Calculated properties

- LaYPt2B2N2 [P4mm]: PET-OMat-S (machine-learned potential) Hill shear modulus 80.38 GPa, isotropic Young's modulus in the Voigt–Reuss–Hill (VRH) scheme 209.1 GPa, elastic stiffness coefficient c11 236.2 GPa, elastic stiffness coefficient c12 160.5 GPa, elastic stiffness coefficient c13 107.8 GPa, elastic stiffness coefficient c33 354.3 GPa
- V5WC3 [P3m1]: GGA-PBEsol intrinsic resistivity at 300 K 23.3 μΩ·cm
- Al2CaO4 [Fd-3m]: r²SCAN formation energy per atom -3.18 eV atom⁻¹; vs observed: Al2CaO4 (P21/c): formation enthalpy = -2327 kJ/mol (298 K)
- PbSn2Ca3Se6 [C2/m]: DFT-LDA (remark: doubtful: it includes the strain energy of another functional's geometry) enthalpy of mixing ΔH_mix from the P4/mmm end members CaPbSe2 and CaSnSe2 0.466 meV per atom
- GeSi6C [R3m], +0.8% [1-100] uniaxial strain: HSE theoretical band gap 0.00 eV
- MoWSiGe3 [Amm2]: GGA-PBEsol average volume per atom 14.5 A^3/atom
- LiY3La2S8 [P1]: r2SCAN+SOC hole effective mass (harmonic mean over directions) 0.658 m_e
- Au2ScLuO6 [P2/m], (100) in-plane biaxial strain of +3%: PET-MAD-S 1.6 (machine-learned potential) average volume per atom 14.1 A^3/atom